rev-vdW-DF2//r²SCAN+rVV10 gives the reaction AlH2* + F* → Al vacancy + AlH2F(g) at a top Al atom (originally bonded to 5 F) on α-AlF3(11-20) (1.39 nm² cell) (remark: not checked against measurements) an E_des(etch product) of 3.02 eV.
HSE06-D3(BJ)//r²SCAN+rVV10 predicts that the reaction Hf(CH3COO)* + 3 F* → Hf vacancy + HfF3(CH3COO)(g) at a top Hf atom (originally bonded to already come out onto the surface, 6.3 Å from its site, and has 6 F) on fluorinated m-HfO₂(1̄11) with 18.3 F/nm² (rebuilt surface geometry, in-plane cell area 1.31 nm²) (remark: not checked against measurements; a state may be metastable; the surface has many rebuilt forms, and lower ones may exist; the surface is metastable, as it has a lower form) has an E_des(etch product) of 3.04 eV.
ωB97M-V//r²SCAN+rVV10 predicts that the reaction Al(OCH3)3* → Al vacancy + Al(OCH3)3(g) at a top Al atom (originally bonded to 3 F and 3 O) on fluorinated α-Al2O3(0001), with 10.2 F per nm² (in a rebuilt form of the surface, 1.37 nm² cell) (remark: not checked against measurements; the starting site has a lower form; the surface has many rebuilt forms, and lower ones may exist) has an E_des(etch product) of 6.89 eV.
r²SCAN+rVV10 predicts that the reaction La(acac)3* → La vacancy + La(acac)3(g) at a top La atom (originally bonded to 9 F) on LaF₃ surface with (0001) orientation (surface area of 1.33 nm² per cell) (remark: not checked against measurements; a state may be metastable) has an E_des(etch product) of 5.08 eV.
HSE06-D3(BJ)//r²SCAN+rVV10 gives the reaction Hf(Me2amd)* + 3 F* → Hf vacancy + HfF3(Me2amd)(g) (Me2amd = N,N'-dimethylacetamidinate) at a top Hf atom (originally bonded to 6 F) on HfF4(100) (1.52 nm² cell) (remark: not checked against measurements) an E_des(etch product) of 3.88 eV.
RPBE//r²SCAN+rVV10 predicts that the reaction Ni(CH3)2* → Ni vacancy + Ni(CH3)2(g) at a top Ni atom (originally bonded to 5 Cl) on NiCl₂ surface with (101̄4) orientation (surface area of 1.44 nm² per cell) (remark: not checked against measurements; another spin state is close in energy; includes a rearrangement of the surface; its electronic state is in doubt) has an E_des(etch product) of 1.14 eV.
HSE06-D3(BJ)//r²SCAN+rVV10 gives the reaction Zr(NMe2)2* + 2 F* → Zr vacancy + ZrF2(NMe2)2(g) at a top Zr atom (originally bonded to 6 F) on β-ZrF₄(100) slab (surface area of 1.54 nm² per cell) (remark: not checked against measurements; a state may be metastable) an E_des(etch product) of 3.64 eV.
rev-vdW-DF2//r²SCAN+rVV10 predicts that the reaction Zr(acac)* + 3 F* → Zr vacancy + ZrF3(acac)(g) at a top Zr atom (originally bonded to 6 F) on a-ZrF₄ (surface area of 1.39 nm² per cell) (remark: not checked against measurements; one site of one small amorphous model) has an E_des(etch product) of 2.78 eV.